Task: estimate the rVV10 result for LaTe2 (P4/nmm).
Answer: electronic DOS in a window of about ±0.4 eV centered on the Fermi energy 0.211 states/eV per atom